Ta2Ru3Cd4(001) slab [I4/mmm, no. 139] / r2SCAN / γ_surf 0.58 J m-2